Calculated properties

[r²SCAN ΔSCF] amorphous InGaZnO₄ cooled from the melt at 270 K/ps, metal atom (of those within 4 Å) whose 1s level changes most at an O vacancy (charge +2) (remark: not checked against measurements; a learned potential made the glass; without the cell's charged background, about 0.2 eV higher per unit of positive charge; most sites include a lasting rearrangement of the glass): core-level Ga 2p binding-energy shift (relative to its element's mean in the defect-free film, mean over 8 sites where that is Ga) = 0.75 eV, core-level Ga 2p binding-energy shift (relative to its element's mean in the defect-free film, lowest of 8 sites where that is Ga) = 0.33 eV, core-level Ga 2p binding-energy shift (relative to its element's mean in the defect-free film, highest of 8 sites where that is Ga) = 1.38 eV, core-level Zn 2p binding-energy shift (relative to its element's mean in the defect-free film, mean over 11 sites where that is Zn) = 0.48 eV, core-level Zn 2p binding-energy shift (relative to its element's mean in the defect-free film, lowest of 11 sites where that is Zn) = -0.32 eV, core-level Zn 2p binding-energy shift (relative to its element's mean in the defect-free film, highest of 11 sites where that is Zn) = 0.91 eV
[r²SCAN ΔSCF] GaN (gallium(III) nitride), Sb_Ga defect, charge +2, atom: Ga with 4 N at 1.92 to 2.01 Å, 3.3 Å from the defect (remark: such values missed their lab check, which had only other elements): core-level Ga 2p binding-energy shift (relative to the perfect crystal) = 0.91 eV, initial-state part of the Ga 2p shift (relative to the perfect crystal) = 0.92 eV, final-state (screening) part of the Ga 2p shift (relative to the perfect crystal) = -0.01 eV
[r²SCAN ΔSCF on HSE06 geometries] Si₃N₄ on the polar planes of GaN, Ga atom (bonded to 1 H at 1.60 Å and 3 N at 1.95 to 1.96 Å; 2.3 Å from the defect's centre; 0.7 Å into the GaN from the interface at the Ga face (0001) of GaN) at an N vacancy (charge -1; 1.5 Å into the amorphous Si3N4 from the interface at the Ga face (0001) of GaN) in a stack (remark: atoms' shifts narrowly missed their lab check; one small model of the interface; a bond of the stack has broken): core-level Ga 2p binding-energy shift (relative to the mean line inside the GaN without the defect) = -0.47 eV
[HSE06 ΔSCF on r²SCAN geometries] amorphous indium gallium oxide with an atomic In:Ga ratio of 3:1, Ga atom (with a share of the trapped electrons; neighbours O at 1.85, 1.93 and 1.94 Å; nearest metal In at 2.71 Å; 1.51 Å from the defect) at an O vacancy (charge 0; the missing O was bonded to 1 In and 2 Ga; nearest metals Ga at 1.5 Å, In at 1.9 Å, Ga at 2.4 Å, Ga at 2.7 Å and Ga at 3.5 Å) (remark: not checked against measurements; a learned potential made the glass): core-level Ga 2p binding-energy shift (relative to its element's mean in the defect-free film) = -0.67 eV